DFT results

Compound  Symmetry  System  Method  Result
CuBS2  I-42d  -  r²SCAN  electronic contribution to the dielectric constant from r2SCAN 7.80
KNa₂P  Pmmn  -  r2SCAN+rVV10  crystallographic density Dx 1.76 g/cm^3; energy relative to competing phases 28 meV/atom; cohesive energy Ec 2.11 eV atom⁻¹
Ga₂GeTe  I4̄2d  -  a calculation of effective masses (r2SCAN on HSE06's structure, without spin-orbit coupling)  electron DOS mass 0.04 m₀; density of states effective mass of holes mdh 0.90 m₀; mean hole effective mass mh* 0.33 m₀; minimum energy separation to the next conduction band for states near the CBM 0.63 eV; m*e along the lightest axis 0.05 m₀; maximum directional electron effective mass 0.05 m₀
AlI₃Cl₄(001)  Pmn2₁  -  r2SCAN+rVV10  E_surf 0.08 J m⁻²
eta-Nb₃Ni₂Si  -  -  r²SCAN  formation energy from the elements -0.42 eV atom⁻¹
Sc₂TeO₆  P4₂/mnm  -  r²SCAN  incompressibility 189 GPa
MgTiNi  P4/nmm  -  r²SCAN  crystallographic density Dx 4.62 g/cm^3; energy relative to competing phases 42 meV/atom; cohesive energy Ec 3.91 eV atom⁻¹; electronic DOS g(EF) 0.86 per eV per atom
Cs2SnSe3  C2/m  (20-1) surface  r2SCAN+rVV10  E_surf 0.22 J m⁻²
SrCaSn  Pnma  -  r²SCAN  LTC in the direction of easiest heat flow at 300 K from the phonon Boltzmann equation at the r2SCAN level 2.22 W/(m K)
YRh₃P  I4mm  -  r²SCAN  formation energy from the elements -0.98 eV atom⁻¹
Sr₂PtIn₃  Cm  -  r²SCAN  formation energy from the elements -0.71 eV atom⁻¹
Pd₂Au₃In₃(041)  Pbam  -  r2SCAN+rVV10  E_vac − EF 4.71 eV
triplite Mn₂(PO₄)F(101)  -  -  r2SCAN+U  E_surf 0.80 J m⁻²
CaY₂Se₂S₂  P2/m  temperature: 300  Boltzmann equation in the hybrid HSE06  orientationally averaged κph at T = 300 K from the BTE with HSE06 force constants 5.19 W/(m K); κL along the lowest-κ direction at 300 K (HSE06, BTE) 3.11 W/(m K); κL,max/κL,min at 300 K (HSE06, BTE) 2.17; HSE06-BTE average phonon linewidth normalized by frequency at 300 K 1.14 %; wave-like tunneling fraction of κL at 300 K from the Boltzmann transport equation with HSE06 2.48 %
BeTe  F4̄3m  temperature: 300  GGA-PBEsol  phonon contribution to the thermal conductivity along c at 300 K (Peierls–Boltzmann equation, GGA-PBEsol) 84.52 W/(m K)
Ca₂MoO₅  C2  -  r2SCANh  static εr 9.4